## InAl4PAs4 (No. 160), (0001) plane strained biaxially by +3%
r²SCAN results
strain component in the direction normal to (0001): -1.428 %

## LiTlZrF6 (P312), +1.5% biaxial strain in the (0001) plane
r²SCAN results
strain component in the direction normal to (0001): -1.630 %

## lanthanum copper tin selenide (La3CuSnSe7) (No. 173), (0001) plane strained biaxially by -2.4%
r²SCAN results
strain component in the direction normal to (0001): 4.660 %

## strontium calcium arsenide (SrCa2As2) (No. 164), (0001) plane strained biaxially by -2.4%
r²SCAN results
strain component in the direction normal to (0001): 2.504 %

## rhodium silver antimonide (Rh3Ag2Sb) (No. 164), (0001) plane strained biaxially by -1.2%
r²SCAN results
strain component in the direction normal to (0001): 0.960 %

## AlSiCN (P3m1), +2.4% biaxial strain in the (0001) plane
r²SCAN results
strain component in the direction normal to (0001): -0.857 %

## HfSSe (P3m1), -1% biaxial strain in the (0001) plane
r2SCAN+D3(BJ) results
strain component in the direction normal to (0001): 0.427 %

## intermetallic LaNi3Cu2 (No. 191), (0001) plane strained biaxially by -2.4%
r²SCAN results
strain component in the direction normal to (0001): 1.667 %

## In2GaN3 (P-3m1), +2% biaxial strain in the (0001) plane
GGA-PBEsol results
strain component in the direction normal to (0001): -0.987 %

## InGaAlP3 (P3m1), +0.5% biaxial strain in the (0001) plane
r²SCAN results
strain component in the direction normal to (0001): -0.243 %

## GdCuO2 (P63/mmc), -1% biaxial strain in the (0001) plane
GGA-PBEsol results
strain component in the direction normal to (0001): 0.714 %

## LiSc2TaO6 (R3), +0.75% biaxial strain in the (0001) plane
HSE results
strain component in the direction normal to (0001): -0.434 %

## bismuth indium sulfide (Bi3InS6) (No. 160), (0001) plane strained biaxially by +1.5%
r2SCAN+D3(BJ) results
strain component in the direction normal to (0001): -1.551 %

## CdI2-type HfSe2, (0001) plane strained biaxially by +1.5%
r2SCAN+D3(BJ) results
strain component in the direction normal to (0001): -0.670 %

## aluminum antimonide (AlSb) (No. 194), (0001) plane strained biaxially by +2%
GGA-PBEsol results
strain component in the direction normal to (0001): -2.497 %

## aluminum tungsten oxide (Al2WO6) (No. 162), (0001) plane strained biaxially by -3.6%
r²SCAN results
strain component in the direction normal to (0001): 2.807 %

## 2H-NbS2 (No. 194), (0001) plane strained biaxially by +2.4%
r2SCAN+D3(BJ) results
strain component in the direction normal to (0001): -1.211 %

## intermetallic Rh2In2Sn (No. 164), (0001) plane strained biaxially by -1.5%
r²SCAN results
strain component in the direction normal to (0001): 1.331 %

## Ba4As2HBr (No. 166), (0001) plane strained biaxially by +3%
r²SCAN results
strain component in the direction normal to (0001): -5.861 %

## Rh (No. 194), (0001) plane strained biaxially by +1%
r²SCAN results
strain component in the direction normal to (0001): -0.653 %

## intermetallic LaAuGa2 (No. 166), (0001) plane strained biaxially by +3%
r²SCAN results
strain component in the direction normal to (0001): -2.974 %

## InSiS3 (No. 162), (0001) plane strained biaxially by -0.5%
HSE06+D3 results
strain component in the direction normal to (0001): 0.344 %

## SnTe (R-3m), +1.5% biaxial strain in the (0001) plane
r2SCAN+rVV10 results
strain component in the direction normal to (0001): -1.837 %

## GaAl3As3Sb (No. 156), (0001) plane strained biaxially by +2.4%
HSE results
strain component in the direction normal to (0001): -0.967 %